Simulation summary

According to r²SCAN, monoclinic La2Cu7In3 (No. 10) has a field gradient Vzz (La) of 3.32 ×10²¹ V/m², a field gradient's asymmetry (La) of 0.51, a quadrupole coupling size (La) of 16.5 MHz and a highest NQR line (La) of 3.44 MHz.
According to r²SCAN, trigonal RbCdAsF6 (No. 149) has an electron mass (in the ab plane) of 14 m_e and an electron mass (along c) of 1.8 m_e.